Simulation summary

According to r²SCAN, Cl-for-Ni substitution at the (101) twin boundary of MnP-structure NiSi (0.99 at/nm² of solute) (remark: not checked against measurements; a lower structure may exist) has a segregation energy from the same sort of site in bulk NiSi (negative if bound) at the most stable site of -2.90 eV.